Calculated properties

Compound	Space group	Method	Formation energy [eV per atom]
triclinic As₂OSeS	P1, triclinic	HSE06+D3(BJ)	-0.46